DFT results

## Hf3CN2 (space group C2/m, no. 12)
SevenNet-0 (machine-learned potential) results
energy measured from that of the C2/m ordering with an unlike-pair fraction of 50%: 9.963 meV/atom